Compound & Symmetry & System & Method & Remark & Result \\
\hline
WMoN$_2$ & Pmn2$_1$, no. 31 & - & PET-OMAD-S (machine-learned potential) & - & shear modulus (Hill average) 188.3 GPa; Young's modulus (Hill average) 480.5 GPa \\
In$_2$GaP$_3$ & I-4m2, no. 119 & (100) surface plane, thickness t = 6.1 Å & DFT-PBEsol & - & ionization energy 5.17 eV \\
RuMo & R-3m, no. 166 & (11-20) surface plane, thickness t = 8.3 Å & DFT-PBE & - & mean distance to the nearest neighbour 2.594 Å; distance between the film's outermost nuclei 6.592 Å; shortest distance between two atoms 2.568 Å \\
Y$_2$TaNbO$_8$ & C2, no. 5 & neutral vacant Y site (Va$_\text{Y}$) (site 1 of 2), supercell of 24 atoms & DFT-PBEsol & doubtful: the cell isn't fully relaxed & net spin moment of the cell 2.997 μB; largest spin moment on one atom 0.503 μB \\
Na$_6$LiAgS$_4$ & P-1, no. 2 & neutral vacant S site (Va$_\text{S}$) (next to 1 Li), relative to the pure elements, supercell of 24 atoms & MACE-MPA-0 (machine-learned potential) & - & formation energy 3.91 eV \\
Hf$_8$C$_5$ & R-3m, no. 166 & neutral vacant C site (Va$_\text{C}$) (site 1 of 3), in the carbon-rich limit, using a cell of 26 atoms & DFT-r2SCAN & doubtful: it includes the strain energy of another functional's geometry & formation energy 3.53 eV \\
Zr$_3$Cu$_4$Si$_2$ & P31m, no. 157 & Al substitutional on Si (Al$_\text{Si}$), substitution level 1/6 & DFT (LDA) & - & density of states within about 0.4 eV of the Fermi level 0.430 states/eV per atom \\
cubic CsI & - & neutral vacant Cs site (Va$_\text{Cs}$), in the cesium-rich limit, using a cell of 32 atoms & DFT-PBE & - & formation energy 3.75 eV \\
Al2AsP & P3m1 & (11-20) surface, 7.9 Å film & LAK & - & electron affinity 3.62 eV \\
BaCuGaP$_2$ & I-4m2, no. 119 & - & PET-OMAD-S (machine-learned potential) & - & elastic constant C44 21.35 GPa \\
Hf$_3$WAl$_2$C$_2$ & P3m1, no. 156 & Si substitutional on C (Si$_\text{C}$) (next to 3 Hf and 3 W), doped with 12.5% silicon & DFT-PBE & - & density of states within about 0.4 eV of the Fermi level 0.326 states/eV per atom \\
L10 CoNi & - & (110) surface plane, thickness t = 6.9 Å & DFT (LDA) & doubtful: it includes the strain energy of another functional's geometry & surface energy 3.05 J/m² \\
CsMn$_2$P$_2$ & I4/mmm, no. 139 & (101) surface plane, thickness t = 3.7 Å & DFT (LDA) & - & magnetic moment 1.35 μB per atom \\
WMoSTe$_3$ & C2/m, no. 12 & 2D slab, 2-layer & rVV10 & - & mean distance to the nearest neighbour 2.603 Å; height between the outermost atoms 11.06 Å; mean spacing of the layers 7.181 Å \\
NbMoSe$_4$ & P-6m2, no. 187 & neutral Mo-on-Nb antisite (Mo$_\text{Nb}$), supercell of 24 atoms & GFN1-xTB (tight binding) & - & density of states within about 0.4 eV of the Fermi level 0.426 states/eV per atom \\
TiP$_2$S$_6$ & Fdd2, no. 43 & neutral P-on-S antisite (P$_\text{S}$) (site 2 of 3), supercell of 36 atoms & DFT-HSE06 & doubtful & computed widest gap near the Fermi level 1.561 eV \\